Simulation summary

AlTa11N12 [R32, rhombohedral] by r²SCAN -> ρ 14.17 g/cm³, ΔE vs. competing phases 168 meV per atom, cohesive energy per atom 7.40 eV per atom, total DOS at the Fermi energy 0.27 per eV per atom